{"compound": "reaction Ni(EtCp)2* → Ni(EtCp)* + (EtCp)* on Ni/Si-terminated NiSi(111) precovered with 3.9 CH3 per nm²", "system": "A = 1.54 nm²", "method": "optB88-vdW//rev-vdW-DF2", "remark": "the same calculation in rev-vdW-DF2 missed its lab check on clean surfaces' barriers; a lower path may have been missed; DFT didn't follow the whole path", "activation barrier from the adsorbed reactant [eV]": 1.20}
{"compound": "amorphous In-Ga-O with In:Ga = 2:1", "system": "Ga atom (bonded to 5 O at 1.83 to 2.19 Å), no defects, quench #7", "method": "r²SCAN with semicore states", "remark": "such values missed their lab check; a learned potential made the glass; the sign means little, as η is near 1", "quadrupole coupling C_Q of ⁷¹Ga [MHz]": 13.2}
{"compound": "alpha-quartz silicon dioxide", "system": "S-Al pair (SO–AlSi), most stable configuration of each charge state", "method": "DFT-HSE06", "remark": "not checked against measurements", "lowest principal value of the elastic dipole (positive if it expands the crystal) (charge -1, Fermi level at the valence band top) [eV]": 2.0, "middle principal value of the elastic dipole (positive if it expands the crystal) (charge -1, Fermi level at the valence band top) [eV]": 4.8, "highest principal value of the elastic dipole (positive if it expands the crystal) (charge -1, Fermi level at the valence band top) [eV]": 11.4}
{"compound": "Rh substituting for one Mo atom at a depth of 5.2 Å in Mo(111)", "method": "rev-vdW-DF2", "height of Rh above the clean surface's top atoms [Å]": -5.20, "displacement of Rh from the lattice site [Å]": 0.01, "distance from Rh to the nearest Mo [Å]": 2.63, "Bader charge of Rh [e]": -0.88, "largest displacement of a host atom [Å]": 0.05}
{"compound": "cubic trimolybdenum silicide", "space_group": "Pm-3n, #223", "system": "dissolved Sn, chemical-potential range limited by precipitation of the pure elements or by vacancies forming spontaneously, without other compounds as competing phases", "method": "optB86b-vdW on r²SCAN geometries", "remark": "not checked against measurements", "equilibrium activation energy of diffusion as an interstitial, from its most stable site (Mo-rich) [eV]": 9.92, "equilibrium activation energy of diffusion as an interstitial, from its most stable site (Si-rich) [eV]": 8.70}
{"compound": "AlH(CH3)2/IrAl(110) adsorption system (Al/Ir-terminated, precovered with 15.6 Ir atoms nm⁻²)", "system": "A = 1.02 nm²", "method": "rev-vdW-DF2", "remark": "a bond is so stretched that an adsorbate may be little more than its pieces; a pose with a barely broken bond is lower; an adsorbed state may be short-lived; it may split as it lands", "shortest bond from adsorbate Al to surface Ir [Å]": 2.44, "shortest bond from adsorbate C to surface Ir [Å]": 2.12, "shortest bond from adsorbate H to surface Ir [Å]": 1.65, "Al-C bond length within the adsorbate [Å]": 1.95, "Al-H bond length within the adsorbate [Å]": 1.89}
{"compound": "bare CoSi2(111), ending in a Si-Co-Si trilayer", "system": "ordered monolayer of the phosphonic acid C4H11O3P (R-PO(OH)2 → RPO3H* + ½ H2, R = butyl), coverage 3.28 molecules nm⁻², 2 per surface cell", "method": "optB88-vdW on rev-vdW-DF2 geometries", "remark": "this kind of calculation missed its lab check; such changes were mostly too negative; noisy by about 0.05 eV; a proton has passed between the heads, so the equation gives their average form; includes a rearrangement of the surface", "change in work function on coating [eV]": -2.54}
{"compound": "Te-doped 2H-WSe2 (P63/mmc) with 2.08% of Se sites substituted (6.7×10²⁰ cm⁻³)", "system": "layered bulk, neutral dopants in a periodic supercell, undoped r2SCAN+rVV10 lattice parameters, without SOC", "method": "r²SCAN on r²SCAN+rVV10 geometries", "remark": "not checked against measurements", "number of free carriers per dopant in the host's bands": 0.00}
{"compound": "an O vacancy near the interface of amorphous Y2O3 on amorphous SiO2", "system": "1.7 Å into the amorphous Y2O3 from interface 1, at a site bonded to 4 Y", "method": "HISS", "remark": "one site in one model; not converged with the cell's size; a lower structure may be missing; the same calculation in HSE06 missed its lab check", "transition level above valence band of amorphous Y2O3 (+2/0) [eV]": 4.76}
{"compound": "a-La2O3", "system": "reaction La-O + NH3 → La-NH2 + H-O of one molecule with one La-O bond, for one 2.34 Å bond chosen as representative, with 7 O around the La under attack and 4 La around the leaving O, at 96°, 102° and 102° to the bond", "method": "r²SCAN+rVV10", "remark": "this method missed its lab check on reaction energies; a learned potential made the glass; other bonds change too; the search is unsure in glasses with a metal; the attacked bond doesn't fully break", "reaction energy (from the free gas and the empty glass, negative if favourable) [eV]": 0.04}
{"compound": "bare silicon (100) with p(2×2) dimer buckling", "system": "one impact of a neutral 25 eV Ar atom, incident at 30° from the normal, on a line that passes 0.69 Å from Si at the top and 1.27 Å from Si 1.4 Å below the top, slab at 0 K, at the moment of the greatest force on the projectile", "method": "RPBE on r²SCAN geometries", "remark": "not checked against measurements; one trajectory, not a mean", "potential energy (relative to the slab at rest and the projectile far away) [eV]": 9.85}
{"compound": "(01-12) surface of α-AlF3 at its hexacoordinate site", "system": "reaction Al* + TMEDA(g) → Al(TMEDA)* (TMEDA = tetramethylethylenediamine) at a top Al atom (originally bonded to 6 F), cell area 1.92 nm²", "method": "RPBE//r²SCAN+rVV10", "remark": "not checked against measurements", "reaction energy of the ligand's uptake [eV]": -0.26}
{"compound": "cubic Y2O3", "space_group": "Ia-3", "system": "Ca on Y's site next to a vacancy of Y, in the lowest form on its migration path", "method": "DFT-PBEsol", "remark": "the pair may not be bound; a rival form or path lies close; not checked against measurements", "lowest principal value of the elastic dipole (positive if it expands the crystal) (charge -4, Fermi level at the valence band top) [eV]": 13.5, "middle principal value of the elastic dipole (positive if it expands the crystal) (charge -4, Fermi level at the valence band top) [eV]": 13.7, "highest principal value of the elastic dipole (positive if it expands the crystal) (charge -4, Fermi level at the valence band top) [eV]": 24.0}
{"compound": "gas-phase protolytic ligand exchange between RhCl3 and (CH3)3CNH2 forming Rh((CH3)3CNH)Cl2 and HCl", "method": "ωB97M-V//ωB97X-D3(BJ)", "remark": "this method missed its lab check on activation energies; the saddle lies below the separated products; a ground state's spin is unsure", "activation enthalpy at 298 K (from separated reactants, singlet path) [kJ/mol]": -32.7}
{"compound": "zinc blende Zn0.67Mg0.33O doped with 16.7% Ca on the cation sites", "system": "cell and ions relaxed to zero stress, single Zn24Mg16Ca8O48 SQS cell", "method": "DFT-r2SCAN", "remark": "not checked against measurements", "lattice constant a [Å]": 4.654}
{"compound": "hexagonal boron nitride", "system": "vacancy-O pair (VB–ON), at the measured lattice, charge -1, spin 1/2, about C2v symmetry, nucleus: B with 3 N at 1.43 to 1.45 Å, 3.77 Å from the atom with the most spin, mean of 2 alike", "method": "r²SCAN on HSE06 geometries", "quadrupole coupling eQVzz/h of ¹¹B [MHz]": 3.73, "net spin on the atom (in its Voronoi cell) [electrons]": 0.002}
{"compound": "F-modified Ge(100) (15.6 F atoms/nm² added to the clean p(2×2) buckled-dimer surface)", "system": "recoil ejection of GeF3 from the surface, 3.807 eV of recoil energy imparted along the outward normal to the entire GeF3 moiety, attached via 1 Ge–Ge bond with its Ge lying 1.12 Å beneath the topmost atom, 1.28 nm² simulation cell, 0 K, single run", "method": "r²SCAN molecular dynamics", "kinetic energy of the GeF3 along the normal (at 24.39 fs) [eV]": 3.01, "kinetic energy of the GeF3 along the normal (at 50.54 fs) [eV]": 2.00, "kinetic energy of the GeF3 along the normal (at 79.96 fs) [eV]": 1.23, "kinetic energy of the GeF3 along the normal (at 125.73 fs) [eV]": 0.58, "kinetic energy of the GeF3 along the normal (at 184.57 fs) [eV]": 0.40}
{"compound": "a single Mn adatom on Pt(111) under 1.5% of biaxial compression", "method": "DFT-PBEsol", "remark": "not checked against measurements", "hopping diffusion barrier in the easiest direction [eV]": 0.151}
{"compound": "oxygen vacancy with incorporated sulfur near the interface between amorphous HfO2 and the amorphous In2O3 beneath it", "system": "at a depth of 5.4 Å in amorphous HfO2 from interface 1", "method": "DFT-HSE06", "remark": "one site in one model; a metastable level; this method missed its lab check", "transition level above valence band of amorphous In2O3 (+1/0) [eV]": 1.11}
{"compound": "clean Cu(110)", "system": "Si atom (in C3H9Si; bonded to 3 C, and to 2 Cu of the surface) of the adsorbed product of the step SiMe3(NMe2) → SiMe3* + NMe2*, θ = 0.93 nm⁻²", "method": "PBEsol ΔSCF on r²SCAN+rVV10 geometries", "remark": "not checked against measurements; the product may have lower forms", "core-level Si 2p3/2 binding-energy shift (relative to Si bonded to N and 3 C in gaseous SiMe3(NMe2), after adding the adsorbate-free surface's work function) [eV]": -1.85}
{"compound": "near-interface H interstitial at SiO2 on GaN(1-100)", "system": "within amorphous SiO2, 0.1 Å off interface 1, attached to 1 O in charge state q = +1, to 1 Si in charge state q = -1", "method": "DFT-r2SCAN", "remark": "one site in one model; its depth differs with its charge; the same calculation in HSE06 missed its lab check", "transition level above valence band of GaN (+1/-1) [eV]": 2.34}
{"compound": "rutile stannic oxide", "space_group": "P42/mnm, #136", "system": "Cd substitutional on Sn (CdSn), charge +1, spin 3/2, about C1 symmetry, nucleus: Sn with 6 O at 2.06 to 2.07 Å, 3.92 Å from the atom with the most spin, mean of 2 alike", "method": "DD-PBE0 on HSE06 geometries", "remark": "the isotropic part lacks core polarization", "isotropic ¹¹⁹Sn hyperfine coupling a [MHz]": 46.1, "axial ¹¹⁹Sn hyperfine coupling b (A∥ = a + 2b) [MHz]": -0.89}
{"compound": "SiO2 on the polar faces of 4H-SiC", "system": "Si atom (bonded to 4 C at 1.81 to 1.90 Å; bonded to the added C; 5.8 Å into the 4H-SiC from the interface at the Si face (0001) of 4H-SiC) at interstitial C (charge -2; 6.6 Å into the 4H-SiC from the interface at the Si face (0001) of 4H-SiC) in a stack", "method": "DFT-HSE06", "remark": "one small model of the interface", "intrinsic-atomic-orbital (IAO) charge of Si (ground state) [e]": 1.13}
{"compound": "subsurface F interstitial at the Si-terminated (112) surface of tetragonal WSi2", "system": "adsorbate density 9.7 F nm⁻² (8/cell), lowest-energy subsurface position of the weakest-bound atom for depths down to 2.15 Å, remaining adsorbates on the surface", "method": "RPBE on rescaled rev-vdW-DF2 geometries", "remark": "the same calculation in rev-vdW-DF2 missed its lab check on pure metals; a host atom moved far off its site; metastable, as a structure with a displaced host atom lies lower; reference state: metastable, as a structure with another adatom moved lies lower", "energy relative to F on the surface [eV]": 3.05}